Simulation summary

compound  theory  relative energy (starting structure = 0) [eV]
Si: silicon with 1 B and 3 O added, and 1 Si removed, in charge state −1, structure 7cc999  Ours   (PBEsol)  -1.13